Simulation summary

crystal  space group  functional  remark  result
C₈H₁₆CdCl₄N₆  P1̄  r2SCAN+rVV10  -  effective mass of electrons at an angle of 3° to the crystallographic a axis 16 m0
CsRbGd2Te4  P-6m2  r2SCAN+rVV10 shifted to the HSE06 gap  -  calculated optical absorption onset relative to E_g 0.33 eV; threshold energy for direct absorption of 10 per micrometer 2.75 eV; α_dir(589 nm) 0.32 per μm; limiting efficiency of a 0.5-micrometre-thick solar cell based on the direct absorption spectrum 15.3 %
Co₅In₆  Immm  r²SCAN  -  C44 70.6 GPa; C55 45.6 GPa; C66 66.7 GPa
Nd2(C2O4)3·6H2O  P-1  r2SCAN+rVV10  4f levels left out  calculated volume deformation potential of the minimum direct band gap 0.42 eV; bulk modulus B 28.7 GPa
C₁₂H₁₇NS₂  P2₁  r2SCAN+rVV10 shifted to the HSE06 gap  -  threshold energy for direct absorption of 1 per micrometer 4.21 eV; calculated optical absorption onset relative to E_g 0.28 eV; threshold energy for direct absorption of 10 per micrometer 4.71 eV; α_dir(589 nm) 0.00 per μm; limiting efficiency of a 0.5-micrometre-thick solar cell based on the direct absorption spectrum 0.0 %
PtCr₂Te₆  P3̄1m  r2SCAN+rVV10  -  average Bader charge of Pt -0.40 e; average Bader charge of Cr 0.93 e; average Bader charge of Te -0.24 e
W₂Si  I4/mcm  r²SCAN  -  real permittivity ε′ at 633 nm 4.8; Im(ε) at 633 nm 21
SrAc₂H₄S₂  I4/mmm  HSE  -  calculated minimum vertical gap between the valence and conduction bands 2.86 eV; calculated E_g^SOC 2.23 eV; calculated direct band gap with SOC 2.84 eV
KGeBr3  Pna21  r2SCAN+rVV10  -  energy above the convex hull 0.0 meV per atom; cohesive energy (E_coh) 3.05 eV per atom; volumetric mass density 3.63 g cm⁻³
Pt₃AuSb₈  R3̄  r²SCAN  -  V/N 24 Å³/atom
TlYGeCl₆  P312  r2SCAN+rVV10  -  C11 36.5 GPa; C12 27.8 GPa; C13 14.7 GPa; C33 16.7 GPa; C44 8.3 GPa; C15 3.9 GPa
HoHg2  P6/mmm  r²SCAN  -  width of the hyperbolic frequency range 0.00 eV; absorptive part ε_2 of the interband dielectric function averaged from 800 to 2500 nm 20
TaV3Ga2  C2/m  r²SCAN  -  E_f -0.2 eV per atom
Fr₂NaAmBr₆  Fm3̄m  r2SCAN+rVV10  -  number of 6d electrons per americium atom in filled states 2.0; number of 5f electrons per americium atom in filled states 6.3; occupied Am 5f band centre relative to the VBM -0.74 eV; number of 4p electrons per bromine atom in filled states 5.5; occupied Br 4p band centre relative to the VBM -2.00 eV
Na5AgI6  C2/m  r2SCAN+rVV10  -  number of 4d electrons per silver atom in filled states 10; occupied Ag 4d band centre relative to the VBM -2.35 eV; number of 5p electrons per iodine atom in filled states 5.7; occupied I 5p band centre relative to the VBM -1.57 eV
Ba₂CaPd₄Sn₃  P4̄m2  r²SCAN  -  DOS at E_F 0.62 per eV per atom